At the r2SCAN level, a self-trapped electron in wurtzite BeO [P63mc] (remark: no self-trapped carrier was found) shows a trapping energy of 0.00 eV. At the r2SCAN level, a hole trapped by its own lattice distortion in Cu2ZnSiTe2S2 [C2, No. 5] (remark: no self-trapped carrier was found) shows a trapping energy of 0.00 eV. According to r2SCAN, a small electron polaron in K2NiF4-type calcium orthogermanate (remark: no self-trapped carrier was found) has a trapping energy of 0.00 eV. According to r2SCAN+rVV10, a small electron polaron in sulvanite-type copper tantalum telluride (remark: no self-trapped carrier was found) has a trapping energy of 0.00 eV.